Simulation summary

At the SCAN level, the AlGaSb₂(11-20) surface (space group R3m, no. 160) (film thickness 8.7 Å) (remark: doubtful: it includes the strain energy of another functional's geometry) shows a surface formation energy of 0.6 J m⁻².